Task: estimate the PET-OMAD-S (machine-learned potential) result for WSe3 in C2/m.
Answer: highest Gamma-point phonon wavenumber of the calculated cell 295.0 cm-1

Task: estimate the MACE-MPA-0 (machine-learned potential) result for In₃PSb₂ in No. 65 (remark: doubtful: the cell's symmetry or starting geometry may have kept it from a lower structure).
Answer: highest Gamma-point phonon wavenumber of the calculated cell 189.4 cm-1 and relative energy E_rel (reference: I4/mmm ordering) 20.98 meV per atom

Task: estimate the PET-OMat-S (machine-learned potential) result for BaAuFeAs₂ in No. 22.
Answer: highest Gamma-point phonon wavenumber of the calculated cell 184.9 cm-1

Q: What does PET-MAD-S 1.6 (machine-learned potential) give for InAgS in Cmme?
A: The highest Gamma-point phonon wavenumber of the calculated cell is 336.3 cm-1.

Q: What does DFT (PBE) give for a two-dimensional structure of CdO (both in-plane lattice constants changed by +2.4%)?
A: The highest Gamma-point phonon wavenumber of the calculated cell is 395.6 cm-1, the strain energy is 20.19 meV per atom and the avg. in-plane σ_2D (tension > 0) is 2.715 N/m.

Q: What does SevenNet-l3i5 (machine-learned potential) give for a two-dimensional structure of CuO (fixed SnO cell) (remark: doubtful)?
A: The highest Gamma-point phonon wavenumber of the calculated cell is 577.6 cm-1.

Task: estimate the CHGNet 0.3.0+D3(BJ) (machine-learned potential) result for CoZnTe₂ in No. 115 (+3% biaxial strain parallel to (001), zero out-of-plane strain).
Answer: highest Gamma-point phonon wavenumber of the calculated cell 167.8 cm-1, strain energy 17.52 meV per atom and avg. in-plane stress (+ = tension) 3.407 GPa

Task: estimate the SevenNet-l3i5 (machine-learned potential) result for cubic perovskite TlNiF3 in Pm-3m.
Answer: highest Gamma-point phonon wavenumber of the calculated cell 446.0 cm-1

Q: What does MACE-MPA-0 (machine-learned potential) give for SrYCoO₄ in No. 63 (Amm2 chemical order, 78% hetero-pairs)?
A: The highest Gamma-point phonon wavenumber of the calculated cell is 463.3 cm-1 and the relative energy E_rel (reference: I4mm ordering) is 22.44 meV per atom.

Task: estimate the MEAM (force field) result for Fe in No. 139 (biaxially strained by -3.6% in the (110) plane).
Answer: highest Gamma-point phonon wavenumber of the calculated cell 258.5 cm-1, strain energy 7.629 meV per atom and avg. in-plane stress (+ = tension) -4.183 GPa

Q: What does MACE-MPA-0 (machine-learned potential) give for MnSe in No. 119 (biaxially strained by +1% in the (110) plane)?
A: The highest Gamma-point phonon wavenumber of the calculated cell is 179.4 cm-1.

Task: estimate the PET-MAD-S 1.6 (machine-learned potential) result for Sr₂MgWO₆ in No. 127.
Answer: highest Gamma-point phonon wavenumber of the calculated cell 857.6 cm-1 and relative energy E_rel (reference: I4/m ordering) 203.9 meV per atom